First-principles data

## hexagonal SnGaIn<sub>2</sub>Ti<sub>12</sub> (P-6m2, no. 187)
r2SCAN results
remark: doubtful: it includes the strain energy of another functional's geometry
energy of mixing from Ti6InGa and Ti6InSn in the P-6m2 structure: -1.344 meV/atom